Computed values

Formula; System; Theory; Remark; Result
bare Si(100), with buckled dimers (p(2×2)); O atom (bonded to H and C) of intact adsorbed phenol, coverage 0.85 per nm²; r²SCAN+rVV10; -; "O-H bond distance 0.97 Å; O-C bond distance 1.36 Å; height above the topmost non-hydrogen atom of the adsorbate-free surface 2.3 Å"
reaction Ni(CH2CHCH2)(Cp)* → Ni(cyclo[CCHCHCHCH])(CH2CHCH2)* + H* on Al/Ni-terminated NiAl(110) precovered with 5.3 CH3 per nm²; supercell area of 0.94 nm²; rev-vdW-DF2; -; "breaking C-H bond distance at the TS 1.68 Å; magnitude of the TS imaginary frequency with the slab atoms held fixed 743 1/cm; Bader charge on the adsorbate in the transition state (net) -0.47 e; ZPVE correction to the forward barrier height -0.17 eV"
gas-phase addition WO2Cl2 + SiCl(CH3)3 → WO(Si(CH3)3(O))Cl3; -; transition-state theory with Eckart tunneling on PBE0-D3(BJ)//ωB97X-D3(BJ); "not checked against measurements; may be far slower at low pressure"; "base-10 logarithm of the limiting high-pressure rate constant k_∞ in cm³ molecule⁻¹ s⁻¹ at 100 °C -24.2; base-10 logarithm of the limiting high-pressure rate constant k_∞ in cm³ molecule⁻¹ s⁻¹ at 200 °C -22.4; base-10 logarithm of the limiting high-pressure rate constant k_∞ in cm³ molecule⁻¹ s⁻¹ at 300 °C -21.2; base-10 logarithm of the limiting high-pressure rate constant k_∞ in cm³ molecule⁻¹ s⁻¹ at 400 °C -20.3"
Al–CH3 bond cleavage in Al(acac)(CH3)2* giving Al(acac)(CH3)* + CH3* on Ni(111); acac: acetylacetonate; r²SCAN+rVV10//rev-vdW-DF2; "the same calculation in rev-vdW-DF2 missed its lab check; DFT didn't follow the whole path"; transition-state energy relative to the gas-phase reactant -1.69 eV
α-cristobalite SiO2 (101) with silanol number α_OH = 4.9 nm⁻² (single silanols); "O atom (in C6H18N3O3Zr; bonded to O and C; accepting an H bond from O) of the adsorbed product of the step O-Zr(NMe2)3* + O3 → O-Zr(NMe2)2(NMeCH2-OOOH)* (earlier: Zr(NMe2)4 binds at O-H and loses NMe2 as HNMe2), adsorbate coverage of 0.61 per nm²"; PBEsol ΔSCF on r²SCAN+rVV10 geometries; "not checked against measurements; the product may have lower forms; less sure, as electrons probably drifted into a level that the hole pulls down"; BE(O 1s) − BE(O 1s, O bonded to O in O3 gas) -2.88 eV
bare Nb(110) surface; ordered monolayer of the phosphonic acid C8H19O3P (R-PO(OH)2 → RPO3H* + ½ H2, R = octyl), Γ = 3.72 molecules nm⁻², 2/cell; rev-vdW-DF2; "this kind of calculation missed its lab check; such changes were mostly too negative"; work function shift ΔΦ on coating -2.00 eV
reaction AlH3(N(CH3)3)* → AlH3* + N(CH3)3* on Al/Sc-terminated Al3Sc(111) precovered with 6.9 Cl per nm²; supercell area of 1.16 nm²; optB88-vdW//rev-vdW-DF2; "the same calculation in rev-vdW-DF2 missed its lab check on clean surfaces' barriers; an adsorbed state may be short-lived; it may split as it lands; only an estimate, as no saddle converged"; activation energy (E_a) relative to the adsorbed reactant state 0.76 eV
amorphous In-Ga-Zn-O (In:Ga:Zn = 2:3:1); "O atom (bonded to 3 In and 1 Zn; 3.53 Å from the defect) at interstitial H (charge -1; as a hydroxyl; nearest metals Zn at 2.3 Å, Zn at 2.4 Å, Ga at 2.5 Å, Ga at 2.6 Å and Zn at 2.7 Å)"; r²SCAN; "not checked against measurements; a learned potential made the glass; metals trap two of the electrons, and in HSE06 such forms are almost never as stable as charge +1; without the cell's charged background, about 0.2 eV higher per unit of positive charge; with the core hole its sign may differ"; "initial-state O 1s core-level binding energy shift relative to the O average in the defect-free film -0.07 eV; ΔE_B(O 1s, initial state) with respect to the same site in the defect-free cell 0.28 eV"
3C-silicon carbide; substitutional Mn on the Si site, spin-polarized, total moment 3 μB at charge state 0 and 4 μB at charge state -1; HSE; "the carrier changes its orbital on the way; from an extrapolated curve; such barriers missed their lab check, and real ones can be far lower"; classical thermal barrier for hole capture from the 1D configuration-coordinate model, starting charge state -1 1.27 eV
tetragonal strontium titanium oxide; substitutional Co on the Ti site, charge +1, spin 1, about C1 symmetry, nucleus: O with 1 Co at 1.85 Å, 1 Ti at 2.14 Å and 4 Sr at 2.69 to 2.76 Å, 1.85 Å from the atom with the most spin; r²SCAN on HSE06 geometries; "a lower, rearranged state exists; some of the distortion may be the host's own; in a test radical the isotropic part was over 25% off the all-electron value"; "¹⁷O hyperfine coupling (A_xx + A_yy + A_zz)/3 -0.77 MHz; uniaxial hyperfine constant b of the oxygen-17 nucleus (A∥ = a + 2b) 6.00 MHz"
Cl substituting for Cu at the coincidence interface of Al-terminated θ-CuAl2(001) with Ta-terminated WC-type TaN(0001); most stable site, one solute atom per 1.08 nm², matched at 3:15 surface cells, rotated by 15°, TaN strained by 0.1% and -3.7%; r²SCAN; an idealized interface, with no sites tried inside the TaN; "nearest Al neighbor distance of the Cl solute 2.27 Å; nearest Cu neighbor distance of the Cl solute 2.31 Å; chlorine solute atomic volume from Voronoi analysis 18.7 Å^3"
β-Si3N4(0001) with 6.0 NH2/nm² and 6.0 NH/nm²; band of the antisymmetric N-H stretch of hydrogen-bonded NH2 bonded to Ru and Si (one mode per cell) at the reacting site after the step Ru(dmbd)(CO)3 → Ru(dmbd)(CO)2* + CO (dmbd = 2,3-dimethylbutadiene), 1.5 nm² surface cell; r²SCAN+rVV10; "not checked against measurements; the product may have lower forms"; out-of-plane IR intensity per cell 0.0 km/mol